First-principles data

cubic diamond (carbon), Gd_C center; r2SCAN; net atomic charge of Gd from Bader analysis, defect charge state +2: 1.57 e; net atomic charge of Gd from Bader analysis, defect charge state 0: 1.51 e; net atomic charge of Gd from Bader analysis, defect charge state -1: 1.43 e
Si2ON2 (Cmc21), Gd on Si's site; r2SCAN; net atomic charge of Gd from Bader analysis, defect charge state +3: 2.12 e; net atomic charge of Gd from Bader analysis, defect charge state -1: 2.04 e
alpha-quartz silicon dioxide (P3_221), Gd_Si center; r2SCAN; net atomic charge of Gd from Bader analysis, defect charge state +3: 2.28 e; net atomic charge of Gd from Bader analysis, defect charge state +2: 2.28 e; net atomic charge of Gd from Bader analysis, defect charge state +1: 2.24 e; net atomic charge of Gd from Bader analysis, defect charge state -1: 2.20 e